formula; symmetry; case; theory; remark; result
hexagonal ordered W0.25Mo0.75N; #187; (0001) plane strained biaxially by +3%; r²SCAN; -; "N(E) within ~0.2 eV of EF 0.378 states/eV per atom; E(ε) − E(0) 38.70 meV/atom; average of the two in-plane principal stresses (tension taken as positive) 19.39 GPa"
TaWCo6; P4/mmm; on the lattice of TaWRu6; PBEsol; -; "N(E) within ~0.2 eV of EF 0.846 states/eV per atom; spin polarization near EF -72.18 %; largest single-site spin moment (m_max) 0.726 μ_B"
orthorhombic VNI; #65; under 6 GPa pressure; LAK; -; "N(E) within ~0.2 eV of EF 0.335 states/eV per atom; spin polarization near EF 55.17 %; largest single-site spin moment (m_max) 1.355 μ_B"
rhombohedral SnAu5; #155; -; r²SCAN; -; N(E) within ~0.2 eV of EF 0.265 states/eV per atom
monoclinic MoWTi2Si4; #6; (001) plane strained biaxially by +3%; SCAN; -; N(E) within ~0.2 eV of EF 0.373 states/eV per atom
calcite-type vanadium borate; -; spin polarization neglected; PBE; -; "N(E) within ~0.2 eV of EF 1.441 states/eV per atom; ΔE with respect to the FM-initialized state 829.9 meV per V atom"
RuCo3GeSi3; R3; +1.6% uniaxial strain along [11-20], other dimensions held; PBE; -; "N(E) within ~0.2 eV of EF 0.580 states/eV per atom; spin polarization near EF -55.70 %; largest single-site spin moment (m_max) 0.317 μ_B; E(ε) − E(0) 2.903 meV/atom; tension-positive uniaxial stress 4.744 GPa"
PbZn2PBi; P4mm; -; SCAN; doubtful; N(E) within ~0.2 eV of EF 0.385 states/eV per atom
InAlO3; Pm-3m; on the lattice of LaAlO3; PBEsol; -; N(E) within ~0.2 eV of EF 0.309 states/eV per atom
orthorhombic AlTh; #63; +3.6% uniaxial deformation along [100]; r2SCAN+rVV10; -; "N(E) within ~0.2 eV of EF 0.923 states/eV per atom; ⟨vF⟩ 3.722 10⁵ m/s; E(ε) − E(0) 7.937 meV/atom; tension-positive uniaxial stress 2.857 GPa"
hexagonal In3NTe3; #189; -; r²SCAN; -; N(E) within ~0.2 eV of EF 0.450 states/eV per atom
orthorhombic Ru2LaNaO6; #38; -; PBEsol; -; "N(E) within ~0.2 eV of EF 0.605 states/eV per atom; spin polarization near EF -6.03 %; largest single-site spin moment (m_max) 0.342 μ_B"
hexagonal zirconium nitride; #194; (0001) plane strained biaxially by -3%; PBE; -; "N(E) within ~0.2 eV of EF 0.305 states/eV per atom; E(ε) − E(0) 40.02 meV/atom; average of the two in-plane principal stresses (tension taken as positive) -17.92 GPa"
trigonal CuPdCo; #164; (0001) plane strained biaxially by -1.5%; PBE; -; "N(E) within ~0.2 eV of EF 0.900 states/eV per atom; spin polarization near EF -59.80 %; largest single-site spin moment (m_max) 1.714 μ_B"
rhombohedral Ti2CN; #166; +3% biaxial strain parallel to (0001), zero out-of-plane strain; TPSS; -; "N(E) within ~0.2 eV of EF 0.347 states/eV per atom; ⟨vF⟩ 5.668 10⁵ m/s"
rhombohedral In3VO6; #146; -; r2SCAN+rVV10; -; "N(E) within ~0.2 eV of EF 0.046 states/eV per atom; spin polarization near EF 81.10 %; largest single-site spin moment (m_max) 1.811 μ_B"
cubic SnInSc; #216; at the lattice parameters of ScAuSn; PBEsol; -; "N(E) within ~0.2 eV of EF 0.774 states/eV per atom; ⟨vF⟩ 4.118 10⁵ m/s; elastic stiffness coefficient c11 107.2 GPa; elastic stiffness coefficient c12 107.2 GPa; elastic stiffness coefficient c44 -21.30 GPa"
monoclinic Ni2PdPtSi4; #6; +2% biaxial strain parallel to (001), zero out-of-plane strain; PBE; -; "N(E) within ~0.2 eV of EF 0.300 states/eV per atom; E(ε) − E(0) 11.75 meV/atom; average of the two in-plane principal stresses (tension taken as positive) 6.577 GPa"
SnGe2; C2/m; +2% biaxial strain in the (001) plane; LDA; -; N(E) within ~0.2 eV of EF 0.074 states/eV per atom
tetragonal NiMnBa2O6; #123; +0.5% uniaxial deformation along [110]; revPBE; -; "N(E) within ~0.2 eV of EF 0.987 states/eV per atom; spin polarization near EF -1.12 %; largest single-site spin moment (m_max) 2.463 μ_B"
SnZrS2Se2; -; two-dimensional crystal, strained -1.2% along both in-plane axes; WC; -; N(E) within ~0.2 eV of EF 0.157 states/eV per atom
trigonal VScBr6; #162; +2% axial strain along [1-100] at fixed cross-section; optB88-vdW; -; "N(E) within ~0.2 eV of EF 0.742 states/eV per atom; spin polarization near EF 100 %; largest single-site spin moment (m_max) 1.901 μ_B"
AuGa2; Fm-3m; -; PBEsol; -; "N(E) within ~0.2 eV of EF 0.307 states/eV per atom; ⟨vF⟩ 11.24 10⁵ m/s; Voigt–Reuss–Hill shear modulus 19.76 GPa; VRH Young's modulus 55.16 GPa; elastic stiffness coefficient c11 104.9 GPa; elastic stiffness coefficient c12 80.10 GPa"
cubic TiYO3; #221; at the lattice parameters of YAlO3; PBEsol; -; N(E) within ~0.2 eV of EF 0.314 states/eV per atom
SnSeTe; -; two-dimensional crystal; LDA; -; N(E) within ~0.2 eV of EF 0.636 states/eV per atom
tetragonal HgCuCl4; #115; -; PBE+D3(BJ); doubtful; "N(E) within ~0.2 eV of EF 0.334 states/eV per atom; spin polarization near EF -59.98 %"
tetragonal Ni3Co4Mn; #115; -1% uniaxial deformation along [001]; PBE; -; "N(E) within ~0.2 eV of EF 1.013 states/eV per atom; spin polarization near EF -49.29 %; largest single-site spin moment (m_max) 3.010 μ_B; E(ε) − E(0) 0.594 meV/atom; tension-positive uniaxial stress -1.469 GPa"
trigonal Si3CSn2; #156; under 8 GPa pressure; PBEsol; -; N(E) within ~0.2 eV of EF 0.357 states/eV per atom
GeSiCSn; Pmm2; -; PBE; -; "N(E) within ~0.2 eV of EF 0.299 states/eV per atom; ⟨vF⟩ 7.896 10⁵ m/s"
tetragonal indium arsenide; #129; -; r2SCAN+rVV10; doubtful; "N(E) within ~0.2 eV of EF 0.208 states/eV per atom; ⟨vF⟩ 4.303 10⁵ m/s"
SnTe2; P63mc; -; LDA; doubtful; N(E) within ~0.2 eV of EF 0.574 states/eV per atom
TiGeSi; F222; -3% uniaxial strain along [001]; r²SCAN; -; N(E) within ~0.2 eV of EF 0.306 states/eV per atom